{"formula": "Ti3VCo4", "sg": "P4/mmm", "xc": "DFT (PBEsol)", "density of states within about 0.2 eV of the Fermi energy [states/eV per atom]": 1.052, "spin polarisation near the Fermi level [%]": 36.99, "GH [GPa]": 62.72, "polycrystalline Young's modulus (Hill) [GPa]": 169.5, "C11 [GPa]": 258.9, "C12 [GPa]": 157.9}
{"formula": "Ba2IrNiZn6", "sg": "R-3m", "case": "(10-10) surface, 7.6 Å film", "xc": "DFT (r2SCAN)", "density of states within about 0.2 eV of the Fermi energy [states/eV per atom]": 0.429}
{"formula": "PtIr3(100)", "sg": "I4/mmm", "case": "film thickness 7.7 Å", "xc": "DFT (LDA)", "density of states within about 0.2 eV of the Fermi energy [states/eV per atom]": 1.416}
{"formula": "Sc3Zn2Ga", "sg": "P4/mmm", "case": "(110) surface, 4.7 Å film", "xc": "DFT (r2SCAN)", "density of states within about 0.2 eV of the Fermi energy [states/eV per atom]": 1.199}
{"formula": "MgCo3Al2", "sg": "P4/mmm", "case": "(110) surface, 8.1 Å film", "xc": "DFT (PBEsol)", "density of states within about 0.2 eV of the Fermi energy [states/eV per atom]": 1.135, "spin polarisation near the Fermi level [%]": -61.10, "max. atomic spin moment ms [Bohr magnetons]": 0.863}
{"formula": "Au8Sb", "case": "(110) film, ca. 13 Å thick", "xc": "DFT (PBEsol)", "density of states within about 0.2 eV of the Fermi energy [states/eV per atom]": 0.393}
{"formula": "Y3As2Bi", "sg": "P-3m1", "case": "(10-10) surface, 7.2 Å film", "xc": "DFT (PBEsol)", "density of states within about 0.2 eV of the Fermi energy [states/eV per atom]": 0.380}
{"formula": "FePt3Cu2", "sg": "Cmmm", "case": "(010) surface, 17.5 Å film", "xc": "DFT (PBEsol)", "density of states within about 0.2 eV of the Fermi energy [states/eV per atom]": 0.681, "spin polarisation near the Fermi level [%]": -37.36, "max. atomic spin moment ms [Bohr magnetons]": 3.320}
{"formula": "Cu5Co2(100)", "sg": "C2/m", "case": "film thickness 8.2 Å", "xc": "vdW-DF-cx", "density of states within about 0.2 eV of the Fermi energy [states/eV per atom]": 0.799, "spin polarisation near the Fermi level [%]": -57.45, "max. atomic spin moment ms [Bohr magnetons]": 1.630}
{"formula": "BaSrAu4", "case": "(100) film, about 7 Å thick ({11-20} on the underlying hexagonal axes)", "xc": "vdW-DF-C09", "density of states within about 0.2 eV of the Fermi energy [states/eV per atom]": 0.264}
{"formula": "CoTa4P(101)", "sg": "P4/mcc", "case": "film thickness 3.8 Å", "xc": "DFT (PBEsol)", "density of states within about 0.2 eV of the Fermi energy [states/eV per atom]": 1.008}
{"formula": "Al3ZnY4(110)", "sg": "P4/mmm", "case": "film thickness 5.0 Å", "xc": "DFT (r2SCAN)", "remark": "doubtful", "density of states within about 0.2 eV of the Fermi energy [states/eV per atom]": 0.723}
{"formula": "CuMn4Ti5(101)", "sg": "P4/mmm", "case": "film thickness 11.6 Å", "xc": "DFT (r2SCAN)", "remark": "doubtful", "density of states within about 0.2 eV of the Fermi energy [states/eV per atom]": 0.748, "spin polarisation near the Fermi level [%]": -48.05, "max. atomic spin moment ms [Bohr magnetons]": 4.052}
{"formula": "Ru4FeIr4", "sg": "I4/mmm", "case": "(100) surface, 8.0 Å film", "xc": "DFT (r2SCAN)", "density of states within about 0.2 eV of the Fermi energy [states/eV per atom]": 1.090, "spin polarisation near the Fermi level [%]": -8.02, "max. atomic spin moment ms [Bohr magnetons]": 3.201}
{"formula": "CuPt2(010)", "sg": "Cmcm", "case": "film thickness 11.5 Å", "xc": "DFT (r2SCAN)", "density of states within about 0.2 eV of the Fermi energy [states/eV per atom]": 1.339}
{"formula": "Al4PtRu3(11-20)", "sg": "R-3m", "case": "film thickness 4.2 Å", "xc": "r2SCAN+SOC", "density of states within about 0.2 eV of the Fermi energy [states/eV per atom]": 1.107}
{"formula": "BaPt4Si4", "sg": "I4/m", "case": "(100) surface, 12.7 Å film", "xc": "DFT (PBEsol)", "remark": "doubtful", "density of states within about 0.2 eV of the Fermi energy [states/eV per atom]": 0.368}
{"formula": "NiPdCo2", "sg": "P-6m2", "xc": "vdW-DF2", "density of states within about 0.2 eV of the Fermi energy [states/eV per atom]": 0.998, "Fermi-surface average of vF [10⁵ m/s]": 3.180, "spin polarisation near the Fermi level [%]": -70.32, "max. atomic spin moment ms [Bohr magnetons]": 1.736}
{"formula": "AlRhRuSi", "sg": "F-43m", "xc": "hybrid DFT (HSE06)", "density of states within about 0.2 eV of the Fermi energy [states/eV per atom]": 0.194, "Fermi-surface average of vF [10⁵ m/s]": 4.144}
{"formula": "V2AlTiC4", "sg": "C2/m", "xc": "r2SCAN-L", "density of states within about 0.2 eV of the Fermi energy [states/eV per atom]": 0.315}
{"formula": "FeAl6Si2", "sg": "P-62m", "case": "(10-10) surface, 17.3 Å film", "xc": "BEEF-vdW", "density of states within about 0.2 eV of the Fermi energy [states/eV per atom]": 0.288}
{"formula": "Ga2Sr2Ge(001)", "sg": "C2/m", "case": "film thickness 10.5 Å", "xc": "r2SCAN+D3(BJ)-ATM", "density of states within about 0.2 eV of the Fermi energy [states/eV per atom]": 0.404}
{"formula": "Mo3GeSi5(010)", "sg": "Imm2", "case": "film thickness 9.6 Å", "xc": "DFT (PBEsol)", "density of states within about 0.2 eV of the Fermi energy [states/eV per atom]": 0.533}
{"formula": "PdCa3Ba(10-10)", "sg": "P63/mmc", "case": "film thickness 14.1 Å", "xc": "hybrid DFT (HSE06)", "density of states within about 0.2 eV of the Fermi energy [states/eV per atom]": 0.723}
{"formula": "GaRuMg(110)", "sg": "I4mm", "case": "film thickness 13.5 Å", "xc": "MS1", "density of states within about 0.2 eV of the Fermi energy [states/eV per atom]": 0.493}
{"formula": "Sn2InPd8(001)", "sg": "Immm", "case": "film thickness 12.1 Å", "xc": "hybrid DFT (HSE06)", "density of states within about 0.2 eV of the Fermi energy [states/eV per atom]": 0.271}
{"formula": "AuPtTi(110)", "sg": "P4/nmm", "case": "film thickness 9.5 Å", "xc": "r2SCAN+rVV10", "remark": "doubtful", "density of states within about 0.2 eV of the Fermi energy [states/eV per atom]": 0.562}
{"formula": "Mo2Zn", "sg": "P-3m1", "case": "(10-10) surface, 19.1 Å film", "xc": "hybrid DFT (HSE06)", "density of states within about 0.2 eV of the Fermi energy [states/eV per atom]": 0.425}
{"formula": "Ni2CoRu(11-20)", "sg": "P-6m2", "case": "film thickness 7.6 Å", "xc": "HISS", "remark": "doubtful: the run may have ended in a false, metastable or unconverged electronic or spin state", "density of states within about 0.2 eV of the Fermi energy [states/eV per atom]": 0.239, "spin polarisation near the Fermi level [%]": 3.29, "max. atomic spin moment ms [Bohr magnetons]": 2.083}
{"formula": "Pt3Ti2(010)", "sg": "Cmcm", "case": "film thickness 4.7 Å", "xc": "rev-vdW-DF2", "density of states within about 0.2 eV of the Fermi energy [states/eV per atom]": 0.871}
{"formula": "Ti2V2Mn", "sg": "I4/mmm", "xc": "optB86b-vdW", "density of states within about 0.2 eV of the Fermi energy [states/eV per atom]": 1.203}
{"formula": "Rh2BaGe2", "sg": "I4/mmm", "xc": "HISS", "density of states within about 0.2 eV of the Fermi energy [states/eV per atom]": 0.178}